r²SCAN+U+rVV10 gives CsSnVBr6 (space group P312) an atomic volume of 38 Å^3/atom.
DFT (r2SCAN) gives Ba2SrSbO6 (space group R-3) an atomic volume of 16 Å^3/atom.